[DFT (r2SCAN)] tetragonal Pb2ZrTiO6 (space group P4mm), nitrogen dopant on an oxygen site (next to 1 Zr), 1 in 24: theoretical widest gap in the density of states around E_F = 1.505 eV, theoretical energy gap between occupied and unoccupied states = 0.000 eV
[DFT-PBE] rhombohedral ordered Ge0.3Si0.7 (space group R3m), aluminum dopant on a germanium site (site 2 of 3), 1 in 9: theoretical widest gap in the density of states around E_F = 0.396 eV, theoretical energy gap between occupied and unoccupied states = 0.000 eV; vs measured: Ge0.3Si0.7 (alloy, amorphous): optical gap = 1.5 eV (film, hydrogenated (a-Si1-xGex:H))